Calculated properties

r2SCAN run on ScCu9Al2 (C2/m, monoclinic), neutral copper-site vacancy (V_Cu) (7-fold site), 36-atom simulation cell (remark: doubtful: a label or description may not fit the structure that was computed) finished: mean radial shift ⟨Δr⟩ of the defect's first neighbours (negative if inward) = -0.378 Å, maximum displacement of a host atom from its unrelaxed position = 2.085 Å